{"formula": "GaNiCoFe", "sg": "I-4m2", "case": "ruthenium on the cobalt site, substitution level 1/8", "xc": "MACE-MPA-0 (machine-learned potential)", "substitution energy [eV]": 0.34}
{"formula": "andalusite (Al2SiO5)", "case": "antimony on the silicon site, substitution level 1/4", "xc": "r2SCAN", "substitution energy [eV]": 7.51}
{"formula": "Ag3PSe4", "sg": "Pmn2_1", "case": "antimony on the silver site (site 1 of 2), substitution level 1/12", "xc": "MS-PBEl", "remark": "doubtful: it includes the strain energy of another functional's geometry", "substitution energy [eV]": 0.58}
{"formula": "AlIn2As3", "sg": "Pm", "case": "iron on the aluminum site (site 1 of 2), substitution level 1/4", "xc": "HSE06", "remark": "doubtful: it includes the strain energy of another functional's geometry", "substitution energy [eV]": 1.67}
{"formula": "Mo2WTaSe8", "sg": "Imm2", "case": "scandium on the molybdenum site, substitution level 1/4", "xc": "rMS-RPBEl", "remark": "doubtful: it includes the strain energy of another functional's geometry", "substitution energy [eV]": 0.10}
{"formula": "AlRu2Sc8", "sg": "Cm", "case": "zirconium on the scandium site (5-fold site), substitution level 1/24", "xc": "OFR2", "remark": "doubtful: it includes the strain energy of another functional's geometry", "substitution energy [eV]": 0.46}
{"formula": "CuBS2", "sg": "I-42d", "case": "lithium on the boron site, substitution level 1/10", "xc": "SevenNet-l3i5+D3(BJ) (machine-learned potential)", "substitution energy [eV]": -0.57}
{"formula": "lead tetroxide", "sg": "Pbam", "case": "sodium on the lead site (site 1 of 2), substitution level 1/12", "xc": "r2SCAN", "substitution energy [eV]": 2.76}